Crystal; Symmetry; System; Functional; Remark; Result
HfSiO4; I41/amd; vacancy of Si, charge -1, spin 1/2, about C1 symmetry; PBEsol on HSE06 geometries; -; "N↑ − N↓ summed over all Hf atoms 0.01 electrons; N↑ − N↓ summed over all O atoms 0.99 electrons; N↑ − N↓ summed over all Si atoms 0.00 electrons"
ordered Hf0.5Zr0.5O2; Pc; La substitutional on Zr, polar orthorhombic phase, Hf and Zr in alternate (001) planes, charge +1, spin 1, about C1 symmetry; PBEsol on HSE06 geometries; "a lower, rearranged state exists; the defect's images may have set the spin's place"; "N↑ − N↓ summed over all Hf atoms -0.01 electrons; N↑ − N↓ summed over all La atoms 0.05 electrons; N↑ − N↓ summed over all O atoms 1.99 electrons; N↑ − N↓ summed over all Zr atoms -0.03 electrons"
monoclinic HfO2; P21/c; N on O's site next to N on O's site, charge +1, spin 1/2, on the O site with 3 Hf at a mean 2.08 Å and the O site with 3 Hf at a mean 2.08 Å, about C1 symmetry; HSE06; -; "N↑ − N↓ summed over all Hf atoms 0.07 electrons; N↑ − N↓ summed over all N atoms 0.85 electrons; N↑ − N↓ summed over all O atoms 0.08 electrons"